Computed values

PBE0 run on K5Sr2Sb3 [I4/mmm, No. 139] finished: theoretical E_gap = 1.68 eV
DFT-LDA run on ScAlN2 [R-3m], +1% biaxial strain in the (0001) plane finished: theoretical E_gap = 0.35 eV
LDA+U run on NaFeO2 [C2/m, No. 12] finished: theoretical E_gap = 1.38 eV
r2SCAN meta-GGA run on Na3As-type Rb3Sb finished: theoretical E_gap = 0.45 eV; vs experiment: Rb3Sb (cubic, Li3Bi type, Fm-3m): band gap 1.0 eV (p-type)
rSCAN run on TiSiO4 [Cmmm, No. 65], on the lattice of HfSiO4 finished: theoretical E_gap = 1.35 eV
r2SCAN meta-GGA run on Al [Fm-3m], -3.6% biaxial strain in the (110) plane finished: theoretical E_gap = 0.00 eV; vs experiment: unstrained Al (Fm-3m): band gap 0 eV (a metal, no gap)
DFT (PBE) run on HfPtS2Te2 [Pm, No. 6], +1% biaxial strain in the (001) plane finished: theoretical E_gap = 0.00 eV
PBE0@PBE run on PbGeHf2O6 [P4/mmm, No. 123] finished: theoretical E_gap = 3.84 eV
HSEsol run on NaScSi2O6 pyroxene finished: theoretical E_gap = 7.01 eV
PW91 run on HgNI [P21/c, No. 14], at 4 GPa (remark: doubtful: the gap is so narrow that the bands may be crossed or inverted) finished: theoretical E_gap = 0.08 eV
DFT-LDA run on rocksalt AgCl, +1.6% uniaxial strain along [001], other dimensions held finished: theoretical E_gap = 0.57 eV; vs experiment: unstrained AgCl (Fm-3m): band gap 3.25 eV (0 K, indirect)
DFT (PBEsol) run on TiSn3S6Se2 [Cm, No. 8], +2.4% biaxial strain in the (001) plane finished: theoretical E_gap = 0.19 eV
revTPSS run on SnGeSiN4 [Pm, No. 6], -3.6% biaxial strain in the (100) plane finished: theoretical E_gap = 1.63 eV
LDA (VWN) run on HfZr3Se8 [P-3m1] finished: theoretical E_gap = 0.00 eV
LDA (VWN) run on TlI, sheet finished: theoretical E_gap = 2.58 eV
PBE+D3(BJ) run on MgZnO2 [P3m1, No. 156], at 5 GPa finished: theoretical E_gap = 1.58 eV; vs experiment: Mg0.5Zn0.5O (alloy): band gap 4.5 eV (film, metastable solid solution)